Computed values

| crystal | symmetry | case | functional | γ_surf [J m⁻²] |
|---|---|---|---|---|
| copper manganese tungsten nitride CuMn2WN4 | I-4 | (110) surface plane | r²SCAN | 1.65 |
| Er4MgCo intermetallic | F-43m | (110) surface plane, spin polarization neglected | r²SCAN | 1.19 |
| Nd6Fe2Ga intermetallic | Immm | (110) surface plane | r²SCAN | 0.87 |
| scandium tin oxide ScSnO2 | R-3m | (01-12) surface plane | r²SCAN | 0.81 |
| NaBaAlWO6 | P63mc | (21-30) surface plane | r²SCAN | 0.83 |
| barium calcium silicide BaCaSi | P-62m | (0001) surface plane | r²SCAN | 0.70 |
| sodium lithium mercury germanide NaLiHgGe | P21/m | (010) surface plane | r2SCAN+rVV10 | 0.53 |
| AgSbSe | P21/c | (100) surface plane | r2SCAN+rVV10 | 0.39 |